Task: estimate the r2SCAN meta-GGA result for ZnCd2SeTe2 in Cm, no. 8.
Answer: formation energy from the elements -0.6 eV per atom

Q: What does HSE06 hybrid DFT give for Zn2CuMg3 in P4/mmm, no. 123 (remark: doubtful: it includes the strain energy of another functional's geometry)?
A: The formation energy from the elements is -0.1 eV per atom.

Q: What does r2SCAN+rVV10 give for TiZrHfTe3S3 in P1, no. 1 (remark: doubtful: it includes the strain energy of another functional's geometry)?
A: The formation energy from the elements is -1.3 eV per atom.

Q: What does SevenNet-l3i5 (machine-learned potential) give for TlYGeI6 in P312, no. 149?
A: The formation energy from the elements is -1.0 eV per atom.

Q: What does r2SCAN meta-GGA give for Hf2ScN in Cmmm, no. 65?
A: The formation energy from the elements is -1.0 eV per atom.

Task: estimate the MACE-MPA-0 (machine-learned potential) result for RuPt4 in I4/m.
Answer: formation energy from the elements 0.0 eV per atom

Q: What does MACE-MPA-0+D3(BJ) (machine-learned potential) give for BiYO2I2 in P4mm, no. 99?
A: The formation energy from the elements is -2.2 eV per atom.

Task: estimate the SOGGA result for Zn3Rh2Y in P6/mmm, no. 191.
Answer: formation energy from the elements -0.5 eV per atom

Task: estimate the PET-OMat-S+D3(BJ) (machine-learned potential) result for TlRb2CsCl4 in I4/mmm, no. 139.
Answer: formation energy from the elements -2.0 eV per atom

Task: estimate the DFT (PBEsol) result for IrW in P4/nmm, no. 129.
Answer: formation energy from the elements -0.1 eV per atom

Q: What does DFT (PBEsol) give for Li2HgSnSSe3 in Cm?
A: The formation energy from the elements is -0.7 eV per atom.

Task: estimate the r2SCAN meta-GGA result for MgCd2ZnS4 in Pm.
Answer: formation energy from the elements -1.1 eV per atom

Q: What does SevenNet-l3i5 (machine-learned potential) give for Zn3CaMgSe5 in Imm2, no. 44?
A: The formation energy from the elements is -1.0 eV per atom.

Q: What does DFT (PBEsol) give for CoLaH6 in R-3m, no. 166?
A: The formation energy from the elements is -0.5 eV per atom.

Task: estimate the DFT (PBEsol) result for ZrTiSi in P-62m.
Answer: formation energy from the elements -0.9 eV per atom

Q: What does optB88-vdW give for PtSnHfS6 in P3m1, no. 156?
A: The formation energy from the elements is -1.0 eV per atom.

Task: estimate the r2SCAN meta-GGA result for GeSSe in I212121, no. 24.
Answer: formation energy from the elements -0.4 eV per atom

Q: What does DFT (PBEsol) give for Zn2Pt2Si in P-3m1, no. 164?
A: The formation energy from the elements is -0.5 eV per atom.

Q: What does DFT-LDA give for Pb4S3O5 in P1, no. 1?
A: The formation energy from the elements is -0.6 eV per atom.

Task: estimate the MACE-MPA-0 (machine-learned potential) result for Ga3CuMg3Ge2 in P-62m, no. 189.
Answer: formation energy from the elements -0.1 eV per atom

Q: What does DFT (PBEsol) give for AlIn2PSb2 in P3m1, no. 156?
A: The formation energy from the elements is -0.1 eV per atom.

Q: What does DFT (PBEsol) give for BiInRb2I6 in R-3, no. 148?
A: The formation energy from the elements is -1.1 eV per atom.

Q: What does r2SCAN+D3(BJ) give for tin(IV) oxide in P6322, no. 182?
A: The formation energy from the elements is -1.4 eV per atom.
In experiments on SnO2 (P42/mnm), the formation enthalpy is -138 kcal/mol (298 K).

Q: What does HSE06 hybrid DFT give for YHfZr2 in Cmmm (remark: doubtful: it includes the strain energy of another functional's geometry)?
A: The formation energy from the elements is 0.2 eV per atom.